First-principles data

PBE predicts that CoNiGeSi [P4mm] (remark: doubtful) has a DOS near E$_F$ (about ±0.2 eV) of 0.464 states/eV per atom.

PBEsol predicts that Al6 Nb1 Ti1 [Cmmm, #65] (uniaxially strained by -1.5% along [100]) has a DOS near E$_F$ (about ±0.2 eV) of 0.304 states/eV per atom, an E$_{strained}$ − E$_{unstrained}$ of 3.454 meV/atom and a uniaxial stress (tension positive) of -4.753 GPa.

PBEsol gives Li2AgVO4 [P-6m2] (on the lattice of Li2AgNbO4) a DOS near E$_F$ (about ±0.2 eV) of 0.223 states/eV per atom.

r2SCAN gives Fe2 K1 Se2 [I4/mmm, #139] (under 1.5 GPa) (remark: doubtful) a DOS near E$_F$ (about ±0.2 eV) of 0.484 states/eV per atom.